Crystal & Symmetry & System & Functional & Remark & Result \\
\hline
In2Al3P2Sb3 & R3m & at 0.5 GPa & CAM-B3LYP & - & calculated E_g^dir 2.942 eV \\
SbN9 & R-3 & - & evGW@r²SCAN & - & calculated energy band gap 5.32 eV \\
GaAlN2 & I-42d & +2.4% biaxial strain in the (100) plane & MS-B86bl & - & calculated E_g^dir 2.739 eV \\
Bi2S2Te & C2/m & +0.75% [100] uniaxial strain & rVV10 & doubtful: it relaxed to a cell whose proportions differ from the given one's by over 8% & volume 29.8 Å^3/atom \\